Simulation summary

| formula | space group | case | theory | remark | result |
|---|---|---|---|---|---|
| NbMo3As6 | Cm | - | r²SCAN | - | ρ 7.765 g cm⁻³; average nearest-neighbor distance ⟨d_NN⟩ 2.528 Å; a 13.32 Å; b 3.330 Å; c-axis lattice parameter 9.668 Å; conventional unit-cell parameter β 124.1 deg |
| Mn5Ge | Cmmm | (100) surface, 3.7 Å film | PBEsol | doubtful | average nearest-neighbor distance ⟨d_NN⟩ 2.402 Å; vertical distance between the film's topmost and bottommost nuclei 2.612 Å; min. internuclear distance 2.371 Å |
| MgV5Ru6 | Immm | (001) surface, 6.3 Å film | HSE06 | - | D(E) averaged from about 0.2 eV below to about 0.2 eV above E_F 0.700 states/eV per atom |
| NaCd4P3(11-20) slab | R-3m | thickness t = 8.6 Å | HSE06 | - | surface formation energy 0.56 J m⁻² |
| Sc4CoPd2Zn | R-3m | neutral O interstitial, 32-atom cell | HSE06 | - | D(E) averaged from about 0.4 eV below to about 0.4 eV above E_F 0.449 states/eV per atom |
| Ti2IrRhCo2Al2 | P-4m2 | neutral Rh vacancy, 32 atoms/cell | PBEsol | - | D(E) averaged from about 0.4 eV below to about 0.4 eV above E_F 0.529 states/eV per atom; DOS spin polarization near E_F 30.60 %; M_tot per cell 4.704 μB; largest on-site spin moment 0.829 μB |
| VMo2NbSe8 | P-6m2 | - | HSE06 | - | D(E) averaged from about 0.4 eV below to about 0.4 eV above E_F 0.230 states/eV per atom; DOS spin polarization near E_F 11.55 %; largest on-site spin moment 1.362 μB |
| Al2TeSe | - | two-dimensional crystal | r²SCAN | - | calculated bandgap 2.27 eV |
| HfTe2 | P-3m1 | -2.4% biaxial strain in the (0001) plane | r²SCAN+rVV10 | - | D(E) averaged from about 0.4 eV below to about 0.4 eV above E_F 0.254 states/eV per atom |
| La2Pd4GeAs3 | P-4m2 | neutral As interstitial, 30-atom cell | PBEsol | - | D(E) averaged from about 0.4 eV below to about 0.4 eV above E_F 0.405 states/eV per atom |
| CaScTaIr2(100) slab | I-4m2 | thickness t = 4.3 Å | HSE06 | - | D(E) averaged from about 0.2 eV below to about 0.2 eV above E_F 0.673 states/eV per atom |
| CsHSe | R3m | - | LDA | doubtful: it relaxed to a cell whose proportions differ from the given one's by over 8% | conduction-band effective mass 0.28 m_0 |
| CoAuSn4 | P4/mmm | (101) surface, 11.1 Å film | HSE06 | - | work function φ 4.31 eV |
| Cu6GaO8 | I4/mmm | Co dopant on a Cu site, 1 in every 12 substituted | HSE12s | doubtful: the cell isn't fully relaxed | D(E) averaged from about 0.4 eV below to about 0.4 eV above E_F 0.000 states/eV per atom; M_tot per cell 4 μB; largest on-site spin moment 1.846 μB |
| CsRbAg6TeS3 | Cm | - | MACE-MPA-0 (machine-learned potential) | - | transverse acoustic velocity v_T in polycrystalline form 1.158 km s⁻¹; elastic Debye temperature θ_D 119.4 K |
| HfZr2Ti4N7 | R3m | - | LAK | - | D(E) averaged from about 0.4 eV below to about 0.4 eV above E_F 0.378 states/eV per atom |